DFT results

Compound  Symmetry  Case  Theory  Minimum B-Cu distance [Å]
Cu  Fm-3m, No. 225  pair of substitutional tungsten (replacing copper) and interstitial boron atoms, 108-site supercell, pair separation 4.12 Å, 1 common host neighbor, B coordinated by 6 Cu  r²SCAN  1.91